Simulation summary

Q: What does GGA-PBEsol give for ScHfAu₄ (No. 12)?
A: The density ρ is 15.65 g cm⁻³, the ΔE vs. competing phases is -29 meV atom⁻¹ and the electronic DOS g(E_F) is 0.19 per eV per atom.

Q: What does r²SCAN give for SrLa₄Pb₂GeBi (No. 12)?
A: The density ρ is 7.31 g cm⁻³, the ΔE vs. competing phases is 60 meV atom⁻¹, the atomization energy per atom is 4.16 eV per atom and the electronic DOS g(E_F) is 0.33 per eV per atom.

Experimentally, Ti3O5 (C2/m) has a density of 4.21 g/cm³ (298 K).
Q: What does r2SCAN+U give for Ti₃O₅ (trititanium pentoxide) (No. 9)?
A: The density ρ is 4.25 g cm⁻³ and the ΔE vs. competing phases is -8 meV atom⁻¹.

Task: estimate the r2SCAN+rVV10 result for chalcopyrite lithium gallium telluride.
Answer: density ρ 4.67 g cm⁻³, ΔE vs. competing phases -20 meV atom⁻¹ and atomization energy per atom 3.13 eV per atom

Task: estimate the r²SCAN result for Be2SnSiP4 (P-4m2).
Answer: density ρ 3.28 g cm⁻³, ΔE vs. competing phases 35 meV atom⁻¹ and atomization energy per atom 3.98 eV per atom

Q: What does r²SCAN give for CuAu₂TaTe₄ (No. 111)?
A: The density ρ is 8.12 g cm⁻³ and the atomization energy per atom is 3.76 eV per atom.

Task: estimate the GGA-PBEsol result for Tc₂OsC (No. 187).
Answer: density ρ 14.01 g cm⁻³, ΔE vs. competing phases 8 meV atom⁻¹ and electronic DOS g(E_F) 0.47 per eV per atom

Q: What does r²SCAN give for Zr₂CuSb₃ (No. 115)?
A: The density ρ is 7.63 g cm⁻³, the ΔE vs. competing phases is 65 meV atom⁻¹, the atomization energy per atom is 4.35 eV per atom and the electronic DOS g(E_F) is 0.45 per eV per atom.

Q: What does r²SCAN give for Zr₂WN₂ (No. 129)?
A: The density ρ is 10.11 g cm⁻³, the atomization energy per atom is 7.32 eV per atom and the electronic DOS g(E_F) is 0.209 per eV per atom.

Q: What does r2SCAN+rVV10 give for AgCd₂GaTe₄ (No. 121)?
A: The density ρ is 5.86 g cm⁻³, the ΔE vs. competing phases is 6 meV atom⁻¹ and the atomization energy per atom is 2.76 eV per atom.

Task: estimate the r2SCAN+rVV10 result for ordered Ge₁.₅Si₀.₅Te₃ (No. 1).
Answer: density ρ 4.96 g cm⁻³, ΔE vs. competing phases 2 meV atom⁻¹ and atomization energy per atom 3.27 eV per atom

Task: estimate the r²SCAN result for KCuAl₂Te₄ (No. 142).
Answer: density ρ 4.16 g cm⁻³, ΔE vs. competing phases 111 meV atom⁻¹ and atomization energy per atom 3.21 eV per atom

Task: estimate the r2SCAN+rVV10 result for InTaCl₃ (No. 148).
Answer: density ρ 5.25 g cm⁻³, ΔE vs. competing phases 55 meV atom⁻¹ and atomization energy per atom 4.26 eV per atom

Task: estimate the r²SCAN result for FeNi₅ (No. 65).
Answer: density ρ 9.01 g cm⁻³, ΔE vs. competing phases 3 meV atom⁻¹, atomization energy per atom 4.74 eV per atom and electronic DOS g(E_F) 0.61 per eV per atom

Q: What does r²SCAN give for cubic perovskite YPd₃B?
A: The density ρ is 8.81 g cm⁻³, the ΔE vs. competing phases is 150 meV atom⁻¹, the atomization energy per atom is 5.15 eV per atom and the electronic DOS g(E_F) is 0.47 per eV per atom.

Task: estimate the r2SCAN+D4 result for Hf4AsN4Br2 (R3m).
Answer: density ρ 8.96 g cm⁻³, ΔE vs. competing phases 24 meV atom⁻¹ and electronic DOS g(E_F) 0.14 per eV per atom

Task: estimate the r²SCAN result for ordered Mg₀.₅Zn₀.₅O (No. 129).
Answer: density ρ 5.31 g cm⁻³, ΔE vs. competing phases 51 meV atom⁻¹ and atomization energy per atom 4.47 eV per atom

Task: estimate the r2SCAN+U result for BiCu2O4 (Imma).
Answer: density ρ 7.58 g cm⁻³, ΔE vs. competing phases 162 meV atom⁻¹ and electronic DOS g(E_F) 0.11 per eV per atom

Task: estimate the r²SCAN result for Cu₂ZnTiS₄ (No. 82).
Answer: density ρ 4.06 g cm⁻³, ΔE vs. competing phases 36 meV atom⁻¹ and atomization energy per atom 4.12 eV per atom

Q: What does r²SCAN give for Cd₃Ga₂As₂Se₂S (No. 44)?
A: The density ρ is 5.32 g cm⁻³, the ΔE vs. competing phases is 26 meV atom⁻¹ and the atomization energy per atom is 2.89 eV per atom.

Q: What does r²SCAN give for chalcopyrite ZnSiSb₂?
A: The density ρ is 5.09 g cm⁻³, the ΔE vs. competing phases is 45 meV atom⁻¹ and the atomization energy per atom is 2.84 eV per atom.

Q: What does r²SCAN give for SnGe₂O₆ (No. 162)?
A: The density ρ is 6.57 g cm⁻³, the ΔE vs. competing phases is 21 meV atom⁻¹ and the atomization energy per atom is 4.93 eV per atom.

Task: estimate the r2SCAN+rVV10 result for Pt2SnSiSe2 (R3).
Answer: density ρ 10.03 g cm⁻³, ΔE vs. competing phases 63 meV atom⁻¹ and atomization energy per atom 4.95 eV per atom

Task: estimate the r²SCAN result for TiV₂C₃ (No. 12).
Answer: density ρ 5.55 g cm⁻³, ΔE vs. competing phases 44 meV atom⁻¹, atomization energy per atom 6.83 eV per atom and electronic DOS g(E_F) 0.46 per eV per atom